Calculated properties

DFT-r2SCAN predicts that Ca-Ti codoped zincblende Al0.67Sc0.33N with 8.33% and 8.33% of the cations replaced, respectively (zero stress, one Al24Sc16Ti4Ca4N48 special quasirandom structure (SQS)) (remark: not checked against measurements) has an energy referenced to the wurtzite polymorph of 122.4 meV per formula unit.
G0W0@ωB97X-D3(BJ)//ωB97X-D3(BJ) gives gaseous ClF4 (name: chlorine tetrafluoride) (remark: not checked against measurements) an ionization energy of occupied level 7, counted from the highest, degenerate levels grouped of 16.6 eV, an ionization energy of occupied level 8, counted from the highest, degenerate levels grouped of 17.1 eV, an ionization energy of occupied level 9, counted from the highest, degenerate levels grouped of 17.8 eV, an ionization energy of occupied level 10, counted from the highest, degenerate levels grouped of 19.0 eV, an ionization energy of occupied level 11, counted from the highest, degenerate levels grouped of 19.9 eV and an ionization energy of occupied level 12, counted from the highest, degenerate levels grouped of 20.8 eV.
r²SCAN+rVV10 on rev-vdW-DF2 geometries predicts that an ordered monolayer of the thiol C12H10S (R-SH → RS* + ½ H2, R = biphenyl-4-yl) on pristine Ir(111) (3.93 molecules/nm², 2 per cell) (remark: not checked against measurements) has a φ (uncoated substrate) of 5.65 eV.
LAK on r²SCAN geometries gives β-Ga2O3 (C2/m) with S on 1.11% of the O sites (6.3×10²⁰ cm⁻³) (periodic array of neutral dopants, site beside 3 Ga (1 of them tetrahedral), at the undoped r2SCAN lattice, no spin-orbit coupling) (remark: not checked against measurements) a VBM shift upon doping, with host-core alignment of -0.047 eV, a valence-band-edge spectral weight after doping of 78 %, a fraction of the valence band edge state on sulfur of 4.4 %, a host-core-aligned shift of the conduction band minimum (CBM) with doping of 0.061 eV, a spectral weight retained by the conduction band edge of 99 % and a S contribution to the conduction band minimum of 0.7 %.
PBEsol + defect scattering theory gives oxygen at an interstitial site in PtAl2 (space group Fm-3m, No. 225) (forcing a single Pt atom off its regular site) (remark: not checked against measurements; less reliable, as a host atom has left its site; another form has nearly the same energy) a specific residual resistivity (dilute limit) of 17.1 μΩ cm per at.%.
LAK on r²SCAN geometries predicts that an O atom (bonded to 4 In; 2.71 Å from the defect) at an O vacancy holding two H (charge 0; as two H on metals; the missing O was bonded to 3 In; nearest metals In at 1.8 Å, In at 2.3 Å, In at 2.4 Å, In at 3.1 Å and In at 3.3 Å) in amorphous In-Zn-O with In:Zn = 5:1 (remark: such values missed their lab check; a learned potential made the glass) has a ¹⁷O NMR quadrupolar coupling parameter C_Q of 2.39 MHz.
ωB97X-D3(BJ) predicts that the gas-phase ligand-exchange TS for WOF4 + SiCl4 → WOClF3 + SiCl3F (singlet PES) has an unsigned imaginary frequency νi of 121 1/cm and a sum of Hirshfeld atomic charges Σq over the fragment from reactant 1 of -0.09 e.
rev-vdW-DF2 gives a bilayer of α-In2Se3-type Al2Te3 (fourfold side up) on α-In2Se3-type Al2Te3 (fourfold side down) sliding from AbBcA BaCcB to AbBcA CbAaC stacking (stacking sequence read from the bottom up, capital letters denote anions) (remark: not checked against measurements; sensitive to the choice of valence shells) an interlayer adhesion energy of 17.59 meV/Å² and a maximum interlayer shear stress of 321 MPa.